Calculated properties

hexagonal Mn$_2$N (dimanganese nitride) (space group P6$_3$/mmc) (under biaxial strain of +3.6% in the (0001) plane) was studied in DFT-PBEsol (remark: without LO-TO splitting), where its highest zone-center phonon frequency equals 540 cm⁻¹.